Q: What does PBEsol give for Ag2AlY3 (#164)?
A: The elastic tensor component C33 is 129.0 GPa, the elastic tensor component C44 is 27.96 GPa, the orientationally averaged unscreened plasma frequency is 2.614 eV, the ħω_p,ab is 2.820 eV, the free-carrier plasma energy in the c direction is 2.146 eV and the bulk resistivity × MFP, directional mean is 26.30 10⁻¹⁶ Ω m².

Task: estimate the PBEsol result for CuGeSbTe (R3m) (+2.4% shear strain between [0001] and [11-20]) (remark: without LO-TO splitting).
Answer: maximum zone-center phonon frequency (no LO-TO splitting) 232 1/cm

Q: What does HSE06 give for InN2Sc (#8)?
A: The calculated direct band gap is 2.550 eV.

Q: What does SOGGA give for CsRb2YI6 (R3)?
A: The calculated direct band gap is 3.628 eV.

Q: What does PBEsol give for Cu2Lu2S3Se3Sr2 (#8) (+3% uniaxial deformation along [010])?
A: The elastic strain energy is 6.836 meV/atom and the stress along the uniaxial loading direction (positive for tension) is 3.356 GPa.

Q: What does PBEsol give for Co2FeMnN (#123)?
A: The polycrystalline transverse sound velocity is 3.949 km/s and the elastic Debye temperature θ_D is 607.3 K.

Q: What does r²SCAN+D3(BJ) give for yttrium niobate (YNbO4) (#65)?
A: The formation enthalpy is -3.31 eV/atom.

Q: What does PET-MAD-S 1.6 (machine-learned potential) give for Cd2ZnS3 (P3m1)?
A: The cell volume per atom is 23.4 Å³ per atom.

Q: What does r²SCAN+D3(BJ)-ATM give for B3CNb2Ta2W4 (#8)?
A: The formation enthalpy is -0.33 eV/atom.

Task: estimate the r2SCAN result for CdHg3Te4 (#160) (0.5 GPa).
Answer: cell parameter a 4.630 Å, cell parameter along the c axis 45.27 Å, volumetric mass density 7.257 g/cm³ and mean nearest-neighbour distance 2.832 Å

Task: estimate the PET-OMat-S (machine-learned potential) result for MgO2Zn (#129) (-2% isotropic strain within the (001) plane).
Answer: elastic strain energy 6.259 meV/atom and average in-plane normal stress (+ tensile, − compressive) -5.346 GPa

Task: estimate the BLYP result for AgSe3Ta (#63) (in the AgTaS3 lattice).
Answer: density of states within about 0.2 eV of the Fermi energy 0.093 states/eV per atom